Simulation summary

[r2SCAN meta-GGA] Co-doped Σ3 (111)[11̄0] symmetric tilt grain boundary in bcc W, one solute atom per 0.70 nm² (remark: this method missed its lab check): impurity segregation energy from substitutional solution in bulk tungsten, energetically most favourable site (negative if bound) = -1.55 eV